Within DFT (PBEsol), Sn2Ge3Te5 (C2/m) (+1.5% biaxial strain in the (001) plane) is found to have a lattice parameter a of 14.46 Å, a length of lattice vector b of 4.341 Å, a cell length c of 10.39 Å, a crystallographic density Dx of 6.391 g/cc, a mean distance to the closest neighbouring atom of 2.989 Å and a min. Ge–1NN distance of 2.946 Å.
TaSi5C6 (P3m1, #156) was studied in DFT (PBE), where its lattice parameter a equals 3.139 Å, its cell length c equals 15.73 Å, its crystallographic density Dx equals 4.867 g/cc, its mean distance to the closest neighbouring atom equals 1.920 Å, its min. Si–1NN distance equals 1.898 Å and its maximum first-shell Si–neighbour separation r_max equals 1.932 Å.
HfTi3O8 (P2) (+2.25% biaxial strain in the (001) plane) was studied in DFT (PBE), where its lattice parameter a equals 4.777 Å, its length of lattice vector b equals 5.756 Å, its cell length c equals 4.915 Å, its crystallographic density Dx equals 5.531 g/cc, its mean distance to the closest neighbouring atom equals 1.909 Å and its min. O–1NN distance equals 1.868 Å.
Within DFT (PBEsol), LiFe6SnGe3 (R3m, #160) is found to have a lattice parameter a of 5.051 Å, a cell length c of 19.44 Å, a crystallographic density Dx of 7.870 g/cc, a mean distance to the closest neighbouring atom of 2.443 Å, a min. Fe–1NN distance of 2.428 Å and a maximum first-shell Fe–neighbour separation r_max of 3.110 Å.